We ran r2SCAN meta-GGA on an O atom (of a hydroxyl; neighbours Ga at 1.92 Å (which has 5 O), In at 2.21 Å (4 O), In at 2.65 Å (7 O); H at 1.013 Å; 1.01 Å from the defect) at interstitial H (charge -1; as a hydroxyl; nearest metals Ga at 2.3 Å, In at 2.5 Å, In at 2.7 Å, In at 2.7 Å and In at 2.9 Å) in amorphous ternary oxide containing indium and gallium in a mole ratio of 1 to 1 (remark: such values missed their lab check; a learned potential made the glass; metals trap two of the electrons, and in HSE06 such forms are almost never as stable as charge +1; the sign means little, as η is near 1) and found that its quadrupole coupling C_Q of ¹⁷O is 3.44 MHz and its field-gradient asymmetry η is 0.92.
We ran DFT-LDA on polar orthorhombic (Pca21) HfO₂ with Sr on 3.12% of the cation sites and compensating vacancies on 1.56% of the O sites ((001) film at -2% biaxial strain, one quasi-random Hf31SrO63 cell, uniform polarization reversal with oxygen crossing the cation planes, through Pbcm) (remark: not checked against measurements) and found that its switching barrier is 140.1 meV per formula unit, its energy of the reversed state relative to the start, with the dopants left in place is -0.2 meV per formula unit and its spontaneous polarization (half the charge switched along c) is 65.0 μC/cm².
We ran RPBE ΔSCF on r2SCAN+rVV10 geometries on a C atom (in C12H29N3Ta; bonded to N and 3 C) of reacted Ta(NtBu)(NEt2)3 (split into C12H29N3Ta (on Si and Ti) and C4H10N (on Si and Ti)) on pristine C54 TiSi₂(001) (coverage 0.64 per nm²) (remark: not checked against measurements; the thin slab distorts; the surface is metastable, as it has a lower form; other products may be lower) and found that its core-level C 1s binding-energy shift (relative to C bonded to N and 3 C in gaseous Ta(NtBu)(NEt2)3, after adding the adsorbate-free surface's work function) is -0.82 eV.
We ran r2SCAN (VASP) on B2 RuGa [Pm-3m] (remark: not checked against measurements) and found that its ballistic conductance per area (across the (001) plane) is 1.24 ×10¹⁵ S/m², its ballistic conductance per area (across the (110) plane) is 1.29 ×10¹⁵ S/m², its ballistic conductance per area (across the (111) plane) is 1.30 ×10¹⁵ S/m² and its ballistic conductance per area (mean over all planes) is 1.29 ×10¹⁵ S/m².